First-principles data

According to r2SCAN+rVV10, the (10-10) surface of Rb2LiRhBr6 [P-3m1, no. 164] (slab thickness = 6.3 Å) has a surface formation energy of 0.19 J m⁻².
At the BEEF-vdW level, H4NI [P4/nmm] shows a CBM effective mass of 0.33 mₑ.
According to DFT (r2SCAN), a neutral In-site vacancy (V_In) in ordered Sc0.375In0.375Al0.25N [P3m1, no. 156] (32-atom supercell) has a mean radial shift ⟨Δr⟩ of the defect's first neighbours (negative if inward) of 0.159 angstrom and a max. displacement of host atoms of 0.205 angstrom.
At the mTASK level, Fe substituting for Pd in YPdZn4 [F-43m] (1 in 4) shows a DOS within ~0.4 eV of E_F of 0.347 states/eV per atom, a spin polarization ratio near the Fermi energy of 2.79 %, a total spin magnetic moment of the cell of 1.228 μB and a maximum atom-resolved spin moment of 3.019 μB.
According to HISS, the (110) surface of Y3Cu4Si2 [C2/m, no. 12] (slab thickness = 7.6 Å) (remark: doubtful: it includes the strain energy of another functional's geometry) has a surface formation energy of 1.72 J m⁻².
According to hybrid DFT (HSE06), a neutral K-site vacancy (V_K) (site 2 of 2) in aureolin (K3CoN6O12) (44-atom supercell) (remark: doubtful: the run may have ended in a false, metastable or unconverged electronic or spin state) has a calculated largest gap near E_F of 4.011 eV, a calculated E_LUMO − E_HOMO of 0.000 eV and a maximum atom-resolved spin moment of 0.086 μB.
At the MGGAC level, a neutral Sr-site vacancy (V_Sr) in SrAl3Si [I4mm, no. 107] (45-atom supercell) shows a DOS within ~0.4 eV of E_F of 0.275 states/eV per atom.
At the DFT (PBEsol) level, the (110) surface of PdAsO4 [I41md] (4.6 Å film) shows a DOS within ~0.2 eV of E_F of 0.857 states/eV per atom.
At the DFT (PBEsol) level, CaLa2Zn3 [P4/mmm, no. 123] shows a DOS within ~0.4 eV of E_F of 0.826 states/eV per atom.
At the HSE06+D3(BJ) level, As substituting for Te (site 1 of 2) in Hf2Se3Te [P3m1] (1 in 8) (remark: doubtful: it includes the strain energy of another functional's geometry) shows a substitution energy of 1.18 eV.
At the hybrid DFT (HSE06) level, a film with its surfaces parallel to the (101) planes of LaPdBi2 (≈8-Å-thick layer with the outermost Bi substituted by Sb, indices in the ordered crystal's lattice basis) shows a calculated VBM–CBM gap of 0.00 eV.
According to HSE06+D3, a sheet of ZrSn2S2Se4 [Cm] (2 layers) has a calculated VBM–CBM gap of 1.07 eV.
According to SG4, the (100) surface of Pb7S5Se2 [P-1, no. 2] (slab thickness = 8.2 Å) (remark: doubtful: it includes the strain energy of another functional's geometry) has a surface formation energy of 0.41 J m⁻².
At the hybrid DFT (HSE06) level, Te substituting for Ge in α-GeSe [Pnma] (1 in 16) (remark: doubtful: it includes the strain energy of another functional's geometry) shows a substitution energy of 1.37 eV.
At the DFT-LDA level, substitutional Si on the C site (Si_C) in SrCO3 [Imm2, no. 44] (site fraction 1/8) (remark: doubtful: it includes the strain energy of another functional's geometry) shows a substitution energy of -1.45 eV.
At the r2SCAN+rVV10+SOC level, a neutral Ru antisite on the Al site (Ru_Al) in Y3RuAl3Sn2 [P31m, no. 157] (relative to the pure elements, supercell of 27 atoms) (remark: doubtful: it includes the strain energy of another functional's geometry) shows a defect formation enthalpy ΔH_f of 1.48 eV.